Calculated properties

At the MACE-MPA-0 (machine-learned potential) level, BaSbAsP [C2] shows a formation energy of -0.6 eV atom⁻¹.

At the r²SCAN+rVV10 level, S substituting for O (site 2 of 3) in CsLi2H3O3 [P21/m] (1 in 12) shows a substitution energy E_sub of 2.3 eV.